First-principles data

We ran linear response in PBEsol on tetragonal Ni2KSe2 (#139) and found that its electron-phonon coupling λ is 0.83.